{"formula": "Pd15CuIn4", "sg": "P4/mmm", "case": "neutral Pd vacancy (site 3 of 6), 40-atom cell", "xc": "GGA-PBEsol", "electronic DOS in a window of about ±0.4 eV centered on the Fermi energy [states/eV per atom]": 0.794}
{"formula": "Ba2Sn3O8", "sg": "C2/m", "xc": "AM05", "remark": "doubtful: it includes the strain energy of another functional's geometry", "heat of formation [eV per atom]": -2.1}